Computed values

DFT (PBEsol) run on monoclinic Hf5CN4 (#12), (100) slab, 18.5 Å thick finished: theoretical energy gap = 0.00 eV